According to r2SCAN+rVV10, Cl adatom on clean Cu(111) (1.14 adsorbates per nm²) (remark: this method missed its lab check) has an adsorption energy E<sub>ads</sub> (negative = exothermic) of -3.59 eV and an adsorption energy referenced to half a gas-phase Cl<sub>2</sub> molecule of -2.28 eV. At the transition-state theory on r2SCAN+rVV10 level, tetrakis(dimethylamido)zirconium adsorbed on a full inhibitor layer of aniline (bound by aniline → C6H6N* + ½ H2; 2.0 per nm²) on clean (110) facet of W (1.48 nm² supercell, gas pressure 10 Pa) (remark: not checked against measurements; its electronic state is in doubt; with estimated vibrations) shows a log10 of the equilibrium fractional coverage by the intact molecule at 250 °C, ignoring reactions of -6.1. At the r2SCAN-D4//ωB97X-D3(BJ) level, the gas-phase dissociative electron attachment e⁻ + TaCl2(OMe) → TaCl2 + OCH3⁻ (remark: not checked against measurements; a ground state's spin is unsure) shows a 0 K thermochemical limit for the reaction of 3.53 eV. At the r2SCAN+rVV10 level, the reaction O-H* + Ru(EtCp)2 → O-Ru(EtCp)* + EtCpH (Ru(EtCp)2 = bis(ethylcyclopentadienyl)ruthenium) at a full inhibitor layer of butanoic acid (bound by nPrCOOH + OH* → C4H7O2* + H2O; 3.4 per nm²), less one molecule per cell, on OH-terminated amorphous SiO<sub>2</sub> (4.1 OH nm⁻²) (supercell area of 1.45 nm²) (remark: an unconfirmed saddle; one patch of a glass that a learned potential made; the slab has a lower form) shows a Bader charge of the reacting O atom at the transition state of -1.44 e, a Bader charge of the reacting H atom at the transition state of 0.44 e, a Bader charge of the reacting Ru atom at the transition state of 0.79 e and a Bader charge of the reacting C atom at the transition state of -0.19 e. At the ωB97M-V//ωB97X-D3(BJ) level, the gas-phase dissociative ionization e⁻ + BMeI2 → BMeI⁺ + I + 2 e⁻ (remark: not checked against measurements) shows a 0 K thermochemical limit for the reaction of 9.90 eV. At the CCSD(T)//ωB97X-D3(BJ) level, gas-phase negative ion formation via e⁻ + RuOF4 → RuF4 + O⁻ (remark: not checked against measurements; some of this molecule's thresholds have a large triples correction) shows a 0 K thermochemical limit for the reaction of 2.14 eV. At the harmonic transition-state theory on rev-vdW-DF2 level, the reaction of Ru(OH)* with H* forming Ru* and H<sub>2</sub>O* on Ru(0001) (remark: this method missed its lab check on barriers; the saddle is only one stage's, and another may be higher; DFT didn't follow the whole path) shows a 200 °C forward rate constant per site at unit coverages, log10(k/s⁻¹) of -4.2, a 300 °C forward rate constant per site at unit coverages, log10(k/s⁻¹) of -1.1, a 400 °C forward rate constant per site at unit coverages, log10(k/s⁻¹) of 1.0 and a log10 k<sub>b</sub> (s⁻¹ per site, unit coverages) at 300 °C of 7.3. At the r²SCAN level, an In atom (bonded to 6 O; 3.51 Å from the defect) at an O vacancy holding two H (charge 0; as two H on metals; the missing O was bonded to 2 In and 1 Ga; nearest metals Ga at 1.9 Å, In at 2.0 Å, In at 2.5 Å, Zn at 3.1 Å and Ga at 3.4 Å) in a-InGaZnO<sub>4</sub> (cooling rate 3 K/ps) (remark: such values missed their lab check, which had only other elements; a learned potential made the glass) shows an indium-115 quadrupolar coupling C_Q of 195 MHz and a quadrupolar asymmetry parameter η<sub>Q</sub> of 0.60. At the r2SCAN-D4//ωB97X-D3(BJ) level, the gas-phase ion-pair formation e⁻ + (CF3)2CO → CF3CO⁺ + CF3⁻ + e⁻ (parent molecule: hexafluoroacetone) (remark: not checked against measurements) shows a 0 K thermochemical limit for the reaction of 10.45 eV. At the PBE0-D3(BJ)//ωB97X-D3(BJ) level, F-atom loss on electron ionization of gaseous CF<sub>3</sub>CF<sub>2</sub>CHF<sub>2</sub> (products: CF<sub>3</sub>CF<sub>2</sub>CHF⁺ + F + 2 e⁻) (parent molecule: 1,1,1,2,2,3,3-heptafluoropropane) shows a 0 K thermochemical limit for the reaction of 14.44 eV. According to r2SCAN ΔSCF, an O atom (bonded to 2 Si at 1.64 to 1.67 Å with an angle of 94°; 4.2 Å into the amorphous SiO2 from the electrode's outer plane) in a stack of TiN(001)/a-SiO<sub>2</sub>/TiN(001) stack with 1.7 extra O atoms per nm² (remark: atoms' shifts narrowly missed their lab check; one small model of the interface; the shift's zero is unsure by a few tenths of an eV) has an O 1s BE shift (reference: mean peak position in amorphous SiO<sub>2</sub>, 3–5.5 Å from the metal) of -0.22 eV. At the GGA-PBEsol level, polar o-HfO<sub>2</sub> co-doped on the cation sublattice with Y (6.25%) and Ta (6.25%) ((001) growth plane, 0% biaxial strain, disorder represented by a single quasi-random Hf<sub>28</sub>Y<sub>2</sub>Ta<sub>2</sub>O<sub>64</sub> supercell) (remark: not checked against measurements) shows a computed bandgap energy (counting any defect levels) of 3.73 eV. According to transition-state theory on HSE06-D3(BJ)//r2SCAN+rVV10 with a ωB97M-V cluster correction, the reaction Si-H* + SiCl4 → Si-SiCl3* + HCl (ligand exchange on a hydrogen-ended surface) on Si(111) with all top-layer Si atoms singly H-terminated (simulation cell of area 1.15 nm²) (remark: not checked against measurements) has a log_10 r for barrier crossing from the gas phase (r in s⁻¹ per unoccupied site, p = 1 Torr, T = 100 °C) of -32.6, a log_10 r for barrier crossing from the gas phase (r in s⁻¹ per unoccupied site, p = 1 Torr, T = 200 °C) of -25.3, a log_10 r for barrier crossing from the gas phase (r in s⁻¹ per unoccupied site, p = 1 Torr, T = 300 °C) of -20.4, a log_10 r for barrier crossing from the gas phase (r in s⁻¹ per unoccupied site, p = 1 Torr, T = 400 °C) of -17.0, a lg(k/s⁻¹) for passage over the barrier from the adsorbed state at 100 °C of -26.1 and a lg(k/s⁻¹) for passage over the barrier from the adsorbed state at 200 °C of -17.8. At the PBE0-D3(BJ)/SMD//B3LYP-D4 level, the aqueous cleavage of the Si-O bond of Si(OSi(OH)3)2(OH)-OSi(OH)3 (a cluster model of SiO2) by water (3 additional explicit water molecules, pure water, associative mechanism) (remark: this method missed its lab check) shows a relative Gibbs energy of the pre-reactive complex (25 °C, separated reactants as zero) of -8.1 kJ mol⁻¹, a ΔG(separated reactants → intermediate adduct) at 25 °C of 71.4 kJ mol⁻¹, a relative Gibbs energy of TS2 (Si-O cleavage and H transfer, 25 °C, separated reactants = 0) of 80.4 kJ mol⁻¹ and a Gibbs energy ΔG of the post-reactive complex relative to the reactants at infinite separation (25 °C) of 16.8 kJ mol⁻¹. At the r²SCAN level, an O atom (bonded to 4 In; 3.29 Å from the defect) at an O vacancy (charge 0; the missing O was bonded to 3 In; nearest metals In at 1.5 Å, In at 1.9 Å, In at 2.6 Å, In at 3.0 Å and In at 3.5 Å) in amorphous In-Ga-Zn oxide (In:Ga:Zn = 10:1:1) (remark: not checked against measurements; a learned potential made the glass; with the core hole its sign may differ) shows an initial-state O 1s core-level binding energy shift relative to the O average in the defect-free film of 0.41 eV and an initial-state O 1s core-level shift (CLS) from the same atom's binding energy in the pristine structure of -0.03 eV. According to r2SCAN-D4/SMD//B3LYP-D4 with no outer waters and a literature proton hydration energy, the aqueous equilibrium [Cr(OH)3(H2O)3] ⇌ [Cr(OH)4(H2O)2]⁻ + H⁺ (remark: the same calculation in ωB97M-V/SMD missed its lab check; the method's mean absolute error on like measurements is 4.0 log units) has a pK_a at 25 °C of 11.7.